Simulation summary

| crystal | case | method | result |
|---|---|---|---|
| [Ag(NH2OH)2(H2O)]+ in aqueous media | T-shaped, singlet, ligand bound by 2 amine N, protonated at O on N ×2; ligand, in any protonation state: hydroxylamine | B3LYP-D4/C-PCM with no outer waters | O–H distance for the bond involving the most positive hydrogen atom 0.972 Å; zero-point energy correction 290.5 kJ mol⁻¹; number of atoms directly bonded to the silver atom 3 |
| [Mo(H2PO4)(H2O)5]²⁺ in aqueous solution | octahedral, quartet, ligand bound by 1 phosphoryl O, protonated at phosphoryl O ×2; ligand, in any protonation state: phosphate | B3LYP-D4/C-PCM with no outer waters | O–H distance for the bond involving the most positive hydrogen atom 0.974 Å; zero-point energy correction 431.4 kJ mol⁻¹; number of atoms directly bonded to the molybdenum atom 6 |
| water-solvated [Zn(H2P2O7)(H2O)4] complex | octahedral, singlet, ligand bound by 2 phosphoryl O, protonated at phosphoryl O ×2; ligand, in any protonation state: pyrophosphate | B3LYP-D4/C-PCM with no outer waters | O–H distance for the bond involving the most positive hydrogen atom 0.974 Å; zero-point energy correction 396.3 kJ mol⁻¹; number of atoms directly bonded to the zinc atom 6 |
| water-solvated [MoO2(C2H5O2)(OH)(H2O)] complex | distorted octahedral, singlet, ligand bound by 1 alcohol O and 1 alcohol OH, protonated at coordinated alcohol O; ligand, in any protonation state: ethylene glycol | B3LYP-D4/C-PCM with no outer waters | O–H distance for the bond involving the most positive hydrogen atom 0.971 Å; zero-point energy correction 315.3 kJ mol⁻¹; number of atoms directly bonded to the molybdenum atom 6 |
| aqueous [Co(H2PO4)(H2O)5]²⁺ | octahedral, singlet, ligand bound by 1 phosphoryl O, protonated at phosphoryl O ×2; ligand, in any protonation state: phosphate | B3LYP-D4/C-PCM with no outer waters | O–H distance for the bond involving the most positive hydrogen atom 0.976 Å; zero-point energy correction 447.1 kJ mol⁻¹; number of atoms directly bonded to the cobalt atom 6 |
| [RuF2(OH)3(H2O)]− in water | octahedral, triplet | B3LYP-D4/C-PCM with no outer waters | O–H distance for the bond involving the most positive hydrogen atom 0.973 Å; zero-point energy correction 180.7 kJ mol⁻¹; number of atoms directly bonded to the ruthenium atom 6 |
| [Hf(C2H3O2)(OH)5]²⁻ in aqueous solution | distorted pentagonal bipyramidal, singlet, ligand bound by 2 carboxyl O; ligand, in any protonation state: acetate | B3LYP-D4/C-PCM with no outer waters | O–H distance for the bond involving the most positive hydrogen atom 0.966 Å; zero-point energy correction 293.4 kJ mol⁻¹; number of atoms directly bonded to the hafnium atom 7 |
| [Hf(OH)6]²⁻ in aqueous solution | octahedral, singlet | B3LYP-D4/C-PCM with no outer waters | O–H distance for the bond involving the most positive hydrogen atom 0.967 Å; zero-point energy correction 187.4 kJ mol⁻¹; harmonic symmetric stretching wavenumber νs(Hf–ligand) 537 cm⁻¹; number of atoms directly bonded to the hafnium atom 6 |
| [NbOF(OH)4]²⁻ in aqueous solution | octahedral, singlet | B3LYP-D4/C-PCM with no outer waters | O–H distance for the bond involving the most positive hydrogen atom 0.968 Å; zero-point energy correction 143.1 kJ mol⁻¹; number of atoms directly bonded to the niobium atom 6 |
| [TeO(C6H4O2)(OH)3]− in water | octahedral, singlet, ligand bound by 2 phenolic O; ligand, in any protonation state: catecholate | B3LYP-D4/C-PCM with no outer waters | O–H distance for the bond involving the most positive hydrogen atom 0.974 Å; zero-point energy correction 341.6 kJ mol⁻¹; number of atoms directly bonded to the tellurium atom 6 |
| aqueous [VO(O2)2(H2O)]⁻ | roughly pentagonal pyramidal, singlet, ligand bound by 4 O; ligand, in any protonation state: peroxide | B3LYP-D4/C-PCM with no outer waters | O–H distance for the bond involving the most positive hydrogen atom 0.972 Å; zero-point energy correction 105.1 kJ mol⁻¹; number of atoms directly bonded to the vanadium atom 6 |
| [Fe(C2H3O3)(H2O)4]²⁺ in aqueous solution | octahedral, sextet, ligand bound by 1 alcohol O and 1 carboxyl O, protonated at carboxyl O; ligand, in any protonation state: glycolate | B3LYP-D4/C-PCM with no outer waters | O–H distance for the bond involving the most positive hydrogen atom 0.973 Å; zero-point energy correction 407.7 kJ mol⁻¹; number of atoms directly bonded to the iron atom 6 |
| [Ni(NH3)3(OH)(H2O)2]+ in aqueous media | octahedral, triplet | B3LYP-D4/C-PCM with no outer waters | O–H distance for the bond involving the most positive hydrogen atom 0.970 Å; zero-point energy correction 460.1 kJ mol⁻¹; number of atoms directly bonded to the nickel atom 6 |
| [Ru(C2H8N2)2(H2O)2]³⁺(aq) | octahedral, doublet, ligand bound by 4 amine N; ligand, in any protonation state: ethylenediamine | B3LYP-D4/C-PCM with no outer waters | O–H distance for the bond involving the most positive hydrogen atom 0.972 Å; zero-point energy correction 750.7 kJ mol⁻¹; number of atoms directly bonded to the ruthenium atom 6 |
| aqueous [Ge(C3H4O3)(OH)2(H2O)] | trigonal bipyramidal, singlet, ligand bound by 1 alcohol O and 1 carboxyl O; ligand, in any protonation state: L-lactate | B3LYP-D4/C-PCM with no outer waters | O–H distance for the bond involving the most positive hydrogen atom 0.974 Å; zero-point energy correction 331.5 kJ mol⁻¹; number of atoms directly bonded to the germanium atom 5 |
| aqueous [Ga(H2PO4)(OH)(H2O)4]⁺ | octahedral, singlet, ligand bound by 1 phosphoryl O, protonated at phosphoryl O ×2; ligand, in any protonation state: phosphate | B3LYP-D4/C-PCM with no outer waters | O–H distance for the bond involving the most positive hydrogen atom 0.972 Å; zero-point energy correction 399.4 kJ mol⁻¹; number of atoms directly bonded to the gallium atom 6 |
| [Ga(HP2O7)(OH)(H2O)3]− in water | octahedral, singlet, ligand bound by 2 phosphoryl O, protonated at phosphoryl O; ligand, in any protonation state: pyrophosphate | B3LYP-D4/C-PCM with no outer waters | O–H distance for the bond involving the most positive hydrogen atom 0.973 Å; zero-point energy correction 344.1 kJ mol⁻¹; number of atoms directly bonded to the gallium atom 6 |
| [ZrCl(H2O)7]³⁺(aq) | dodecahedral, singlet | B3LYP-D4/C-PCM with no outer waters | O–H distance for the bond involving the most positive hydrogen atom 0.973 Å; zero-point energy correction 467.6 kJ mol⁻¹; number of atoms directly bonded to the zirconium atom 8 |
| aqueous [MnF2(H2O)4]⁺ | octahedral, quintet | B3LYP-D4/C-PCM with no outer waters | O–H distance for the bond involving the most positive hydrogen atom 0.972 Å; zero-point energy correction 268.0 kJ mol⁻¹; number of atoms directly bonded to the manganese atom 6 |
| [Ga(NO3)2(H2O)4]+ in aqueous media | octahedral, singlet, ligand bound by 2 O; ligand, in any protonation state: nitrate | B3LYP-D4/C-PCM with no outer waters | O–H distance for the bond involving the most positive hydrogen atom 0.974 Å; zero-point energy correction 354.1 kJ mol⁻¹; number of atoms directly bonded to the gallium atom 6 |
| [CrF2(OH)2(H2O)2]− in water | octahedral, quartet | B3LYP-D4/C-PCM with no outer waters | O–H distance for the bond involving the most positive hydrogen atom 0.971 Å; zero-point energy correction 203.6 kJ mol⁻¹; number of atoms directly bonded to the chromium atom 6 |
| [WO(O2)2(OH)(H2O)]− in water | distorted pentagonal bipyramidal, singlet, ligand bound by 4 O; ligand, in any protonation state: peroxide | B3LYP-D4/C-PCM with no outer waters | O–H distance for the bond involving the most positive hydrogen atom 0.971 Å; zero-point energy correction 136.7 kJ mol⁻¹; number of atoms directly bonded to the tungsten atom 7 |
| aqueous [Ga(C7H6N2)(H2O)5]³⁺ | octahedral, singlet, ligand bound by 1 ring N, protonated at ring N; ligand, in any protonation state: benzimidazole | B3LYP-D4/C-PCM with no outer waters | O–H distance for the bond involving the most positive hydrogen atom 0.974 Å; zero-point energy correction 651.6 kJ mol⁻¹; number of atoms directly bonded to the gallium atom 6 |
| aqueous [Ni(SO4)(OH)(H2O)4]⁻ | octahedral, triplet, ligand bound by 1 sulfuryl O; ligand, in any protonation state: sulfate | B3LYP-D4/C-PCM with no outer waters | O–H distance for the bond involving the most positive hydrogen atom 0.971 Å; zero-point energy correction 339.2 kJ mol⁻¹; number of atoms directly bonded to the nickel atom 6 |
| [Co(C2H7O7P2)(H2O)4]+ in aqueous media | octahedral, quartet, ligand bound by 2 phosphoryl O, protonated at alcohol O and phosphoryl O ×3; ligand, in any protonation state: 1-hydroxyethane-1,1-diphosphonate | B3LYP-D4/C-PCM with no outer waters | O–H distance for the bond involving the most positive hydrogen atom 0.976 Å; zero-point energy correction 572.1 kJ mol⁻¹; number of atoms directly bonded to the cobalt atom 6 |
| water-solvated [Ni(CH2N5)(OH)(H2O)4] complex | octahedral, triplet, ligand bound by 1 ring N; ligand, in any protonation state: 5-aminotetrazolate | B3LYP-D4/C-PCM with no outer waters | O–H distance for the bond involving the most positive hydrogen atom 0.971 Å; zero-point energy correction 432.1 kJ mol⁻¹; number of atoms directly bonded to the nickel atom 6 |
| water-solvated [Sn(SO4)(OH)2(H2O)3] complex | octahedral, singlet, ligand bound by 1 sulfuryl O; ligand, in any protonation state: sulfate | B3LYP-D4/C-PCM with no outer waters | O–H distance for the bond involving the most positive hydrogen atom 0.975 Å; zero-point energy correction 312.8 kJ mol⁻¹; number of atoms directly bonded to the tin atom 6 |
| water-solvated [Cd(HPO4)(H2O)5] complex | distorted octahedral, singlet, ligand bound by 1 phosphoryl O, protonated at phosphoryl O; ligand, in any protonation state: phosphate | B3LYP-D4/C-PCM with no outer waters | O–H distance for the bond involving the most positive hydrogen atom 0.972 Å; zero-point energy correction 393.7 kJ mol⁻¹; number of atoms directly bonded to the cadmium atom 6 |
| water-solvated [NbO(NH3)(OH)3(H2O)] complex | distorted octahedral, singlet | B3LYP-D4/C-PCM with no outer waters | O–H distance for the bond involving the most positive hydrogen atom 0.970 Å; zero-point energy correction 269.7 kJ mol⁻¹; number of atoms directly bonded to the niobium atom 6 |
| [La(SO4)(H2O)7]+ in aqueous media | capped square antiprismatic, singlet, ligand bound by 2 sulfuryl O; ligand, in any protonation state: sulfate | B3LYP-D4/C-PCM with no outer waters | O–H distance for the bond involving the most positive hydrogen atom 0.971 Å; zero-point energy correction 476.6 kJ mol⁻¹; number of atoms directly bonded to the lanthanum atom 9 |
| water-solvated [GeF(OH)3(H2O)] complex | trigonal bipyramidal, singlet | B3LYP-D4/C-PCM with no outer waters | O–H distance for the bond involving the most positive hydrogen atom 0.973 Å; zero-point energy correction 177.9 kJ mol⁻¹; number of atoms directly bonded to the germanium atom 5 |
| aqueous [Co(C2H4NO2)(OH)(H2O)3] | octahedral, quartet, ligand bound by 1 amine N and 1 carboxyl O; ligand, in any protonation state: glycinate | B3LYP-D4/C-PCM with no outer waters | O–H distance for the bond involving the most positive hydrogen atom 0.970 Å; zero-point energy correction 405.1 kJ mol⁻¹; number of atoms directly bonded to the cobalt atom 6 |